1. Ga4Al2PSb5 (P3m1): r2SCAN meta-GGA a 4.250 Å, c-axis length 21.07 Å, crystal density 4.901 g/cm^3, average nearest-neighbor distance 2.580 Å, minimum first-shell distance around Sb 2.623 Å, longest center-to-vertex distance in the Sb coordination polyhedron 2.685 Å
2. ReWCr10 (P-1), +3% biaxial strain parallel to (001): r2SCAN+rVV10 average DOS within approximately ±0.4 eV of the Fermi level 0.793 states/eV per atom, strain energy E_s 33.64 meV/atom, mean in-plane stress σ_∥ (positive = tensile) 14.12 GPa
3. B19 TiPd (Pmma), +1% [001] uniaxial strain, lateral dimensions fixed: rev-vdW-DF2 calculated band gap 0.00 eV
4. FePd8Cu2 (C2/m), +2% biaxial strain parallel to (001): MACE-MPA-0 (machine-learned potential) strain energy E_s 8.072 meV/atom, mean in-plane stress σ_∥ (positive = tensile) 4.259 GPa
5. YSc2In2N5 (I4/mmm): TASK calculated minimum direct energy gap 1.412 eV
6. PtAg3 (Pm-3m), +1.2% shear strain between [001] and [110]: r2SCAN meta-GGA average DOS within approximately ±0.2 eV of the Fermi level 0.255 states/eV per atom, mean Fermi speed 9.436 10⁵ m/s, strain energy E_s 0.343 meV/atom, shear stress component 0.618 GPa
7. Mg4La2NdPd4 (Immm), lattice parameters set to Mg4La2NdAg4 values: DFT (PBEsol) average nearest-neighbor distance 2.921 Å, mean Pd-site bond distance (CN = 9) 3.042 Å
8. C2H3AgClN (P2_1/m), at 1.5 GPa: HSE06+D3 longest center-to-vertex distance in the Ag coordination polyhedron 2.044 Å, dilatation ΔV/V -9.829 %
9. Mg2LuBiO6 (R3): MS0 E_f -2.44 eV atom⁻¹
10. GeSb4STe6 (P-3m1): OFR2 calculated minimum direct energy gap 0.312 eV
11. Ga4Se3S (Cm), +0.75% shear strain between [010] and [100]: r2SCAN+D3(BJ) (remark: doubtful) electron effective mass 0.39 m₀
12. n = 3 Ruddlesden–Popper Sr4Ti3O10: r2SCAN meta-GGA electron effective mass 0.66 m₀
13. SrPbSi (Pnma): MACE-MPA-0 (machine-learned potential) lowest optical-branch frequency at the BZ center (negative for an imaginary mode) 39.26 cm⁻¹
14. C2Br3N (Cmc2_1), at 3 GPa: HSE06+D3 cell volume per atom 20.6 Å³ per atom
15. NaAu3HfTe4 (P-43m): r2SCAN meta-GGA electron effective mass 0.14 m₀
16. HfZr2Ni4Ge4 (Immm): DFT (PBEsol) cell volume per atom 14.6 Å³ per atom
17. Mn3Pd4In (I4/mmm), at 4 GPa: DFT (PBEsol) (remark: not the ground state) dilatation ΔV/V -2.555 %
18. Pb6Cd4Se4TeS5 (Pm): r2SCAN meta-GGA electron effective mass 0.19 m₀
19. NaRuS2 (P-3m1): PET-OMat-S (machine-learned potential) c44 24.95 GPa, VRH Poisson's ratio 0.364, speed of sound (longitudinal, polycrystalline) 4.499 km/s, aggregate shear-wave velocity V_S 2.082 km/s, elastic-constant Debye temperature T_D 265.2 K
20. ZrCrNb2C4 (C2/m): MACE-MPA-0 (machine-learned potential) E_f -0.42 eV atom⁻¹
21. Ca7Bi3O2 (I4/mmm): MS-PBEl average DOS within approximately ±0.4 eV of the Fermi level 0.386 states/eV per atom
22. Al5NP2As2 (R3m): PET-OMAD-S (machine-learned potential) cell volume per atom 19.2 Å³ per atom
23. Ca4Au3Sb (I4/mmm): DFT-LDA average DOS within approximately ±0.2 eV of the Fermi level 0.442 states/eV per atom
24. NiPbH6 (R-3m): DFT (PBEsol) bulk modulus B_0 49 GPa